{"formula": "bare Cu(111) surface", "case": "reaction Ru(chd)(CO)3 → Ru(chd)(CO)2* + CO* (Ru(chd)(CO)3 = tricarbonyl(1,3-cyclohexadiene)ruthenium) at a full inhibitor layer of acetylacetone (enol) (bound by Hacac → C5H7O2* + ½ H2; 2.7 per nm²), less one molecule per cell,, 1.48 nm² slab cell, gas phase at 10 Pa", "xc": "transition-state theory on r2SCAN+rVV10", "remark": "not checked against measurements; the inhibitors move aside, over an unknown barrier; with estimated vibrations", "Arrhenius activation energy for reaction from the adsorbed state (250 °C) [eV]": 0.52, "log10 of the forward prefactor in s⁻¹ at 250 °C, with the adsorbed state as the initial state": 11.5, "lg(k/s⁻¹) for the reaction starting from the adsorbed state, 250 °C": 6.5, "log10 of the reverse rate constant in s⁻¹ at 250 °C": 4.7, "log10 of the site-normalized forward reaction rate in s⁻¹ at 250 °C, treating the reaction as irreversible": 4.1}
{"formula": "wurtzite CoO(0001) with 5.7 bridging OH per nm² (a model of native cobalt oxide)", "case": "tetrakis(dimethylamido)hafnium adsorbed on a full inhibitor layer of bis(dimethylamino)dimethylsilane (bound by SiMe2(NMe2)2 + H* → SiC4H12N* + C2H7N; 2.8 per nm²), 1.40 nm² slab cell, gas phase at 10 Pa", "xc": "transition-state theory on HSE06-D3(BJ)//r2SCAN+rVV10", "remark": "not checked against measurements; with estimated vibrations", "log10 θeq of the intact molecule at 250 °C, neglecting reactions": -9.7}
{"formula": "bare W(110) surface", "case": "reaction [C4H9S]* + TaCl5 → Cl* + [C4H9S]TaCl4 at a full inhibitor layer of butanethiol (bound by BuSH → C4H9S* + ½ H2; 6.1 per nm²), less one molecule per cell,, 1.48 nm² slab cell, gas phase at 10 Pa", "xc": "transition-state theory on optB88-vdW//r2SCAN+rVV10", "remark": "not checked against measurements; from a constrained structure, not a true saddle; other bonds change too; the reference layer relaxed to a lower form; the top may be a constrained point on the way into the layer; with estimated vibrations", "log10 of the fraction of impinging molecules that react at 400 °C": -7.3}
{"formula": "bare TiN(100) surface", "case": "reaction C2F3O2* → C2F3O* + O* at a full inhibitor layer of CF3COOH (bound by CF3COOH → C2O2F3* + ½ H2; 5.6 per nm²), A = 1.78 nm² per cell", "xc": "optB88-vdW//r2SCAN+rVV10", "remark": "r2SCAN+rVV10 missed its lab check on layers' densities and losses", "reaction barrier [eV]": 2.56}
{"formula": "bare Co(0001) surface", "case": "reaction Ru(tmm)(CO)3 → Ru(tmm)(CO)2* + CO* (Ru(tmm)(CO)3 = tricarbonyl(trimethylenemethane)ruthenium) at a full inhibitor layer of butanal (bound by butanal → C4H7O* + ½ H2; 6.1 per nm²), less one molecule per cell,, A = 1.47 nm² per cell", "xc": "rev-vdW-DF2//r2SCAN+rVV10", "remark": "not checked against measurements; from a constrained structure, not a true saddle; the inhibitors move aside, over an unknown barrier; the reference layer relaxed to a lower form; the top may be a constrained point on the way into the layer", "TS energy relative to separated reactants [eV]": 2.41, "increase in TS energy caused by the inhibitor, relative to the uninhibited surface, each at its best site [eV]": 4.82}
{"formula": "Si(100)-(2×1), with one NH2 and one H on each dimer, and every NH2 on the same side of the row", "case": "reaction Si-H* + RuCp2 → Si-Ru(C5H5)* + CpH (RuCp2 = bis(cyclopentadienyl)ruthenium), 1.18 nm² cell", "xc": "HSE06-D3(BJ)//r2SCAN+rVV10", "remark": "r2SCAN+rVV10 missed its lab check on barriers", "activation energy Ea referenced to the adsorbed state [eV]": 2.39, "TS energy relative to separated reactants [eV]": 1.67}
{"formula": "bare Pt(111)", "case": "tricarbonyl(trimethylenemethane)ruthenium adsorbed on a full inhibitor layer of butylphosphonic acid (bound by BuPO3H2 → PC4H10O3* + ½ H2; 4.8 per nm²), less one molecule per cell,, 1.67 nm² cell, gas at 10 Pa", "xc": "transition-state theory on rev-vdW-DF2//r2SCAN+rVV10", "remark": "not checked against measurements; the reference layer relaxed to a lower form; with estimated vibrations", "log10 θeq of the intact molecule at 250 °C, neglecting reactions": -8.4}
{"formula": "amorphous Si3N4 with 4.3 NH2 and 4.3 NH per nm²", "case": "reaction N-H* + Ru(EtCp)2 → N-Ru(EtCp)* + EtCpH (Ru(EtCp)2 = bis(ethylcyclopentadienyl)ruthenium) at a full inhibitor layer of phenol (bound by phenol → C6H5O* + H*; 1.7 per nm²), less one molecule per cell,, 1.16 nm² cell", "xc": "rev-vdW-DF2//r2SCAN+rVV10", "remark": "not checked against measurements; an unconfirmed saddle; its edge-sharing tetrahedra may be unusually reactive; one patch of a glass that a learned potential made; the slab has a lower form", "TS energy relative to separated reactants [eV]": 1.27, "activation energy Ea referenced to the adsorbed state [eV]": 2.37, "increase in TS energy caused by the inhibitor, relative to the uninhibited surface, each at its best site [eV]": -0.36}
{"formula": "bare Ru(0001) surface", "case": "reaction C9H22NO3Si* → C9H21NO3Si + H* at a full inhibitor layer of (3-aminopropyl)triethoxysilane (bound by APTES → SiC9H22NO3* + ½ H2; 1.3 per nm²), A = 1.57 nm² per cell", "xc": "rev-vdW-DF2//r2SCAN+rVV10", "remark": "r2SCAN+rVV10 missed its lab check on layers' densities and losses", "reaction barrier [eV]": 0.49, "reaction energy to the adsorbed products [eV]": -0.32, "overall reaction energy to the desorbed, non-interacting products [eV]": 2.78, "gaseous product desorption energy [eV]": 3.09}
{"formula": "amorphous HfO2 with 6.7 OH per nm²", "case": "tetrakis(dimethylamido)hafnium adsorbed on a full inhibitor layer of dichlorodimethylsilane (bound by SiMe2Cl2 + H* → SiC2H6Cl* + HCl; 3.3 per nm²), less one molecule per cell,, 1.19 nm² cell, gas at 10 Pa", "xc": "transition-state theory on optB88-vdW//r2SCAN+rVV10", "remark": "not checked against measurements; one patch of a glass that a learned potential made; with estimated vibrations", "log10 θeq of the intact molecule at 250 °C, neglecting reactions": -6.5}
{"formula": "methylated a-SiO₂ slab modeling SiOCH, bearing 2.8 Si-CH₃ groups and 1.4 OH groups per nm²", "case": "reaction O-H* + Ru(EtCp)2 → O-Ru(EtCp)* + EtCpH (Ru(EtCp)2 = bis(ethylcyclopentadienyl)ruthenium) at a full inhibitor layer of (3-aminopropyl)triethoxysilane (bound by APTES + H* → SiC7H18NO2* + C2H6O; 0.7 per nm²), 1.45 nm² slab cell, gas phase at 10 Pa", "xc": "transition-state theory on rev-vdW-DF2//r2SCAN+rVV10", "remark": "not checked against measurements; one patch of a glass that a learned potential made; the slab may have a lower form; with estimated vibrations", "log10 of the net rate per site in s⁻¹ at 150 °C, ignoring competing reactions": -26.5, "log10 of the net rate per site in s⁻¹ at 250 °C, ignoring competing reactions": -20.7, "log10 of the net rate per site in s⁻¹ at 350 °C, ignoring competing reactions": -17.0}
{"formula": "AlN(0001), with NH2 on three in four of the top Al atoms and NH3 on the rest, carrying the product of N-H* + MoCp2H2 → N-MoH2(C5H5)* + CpH", "case": "H2 adsorbed, 1.00 nm² slab cell, gas phase at 10 Pa", "xc": "transition-state theory on HSE06-D3(BJ)//r2SCAN+rVV10", "remark": "not checked against measurements; the polar slab has an unscreened field; the precursor's own reaction is doubtful", "log10 θeq of the intact molecule at 250 °C, neglecting reactions": -7.7}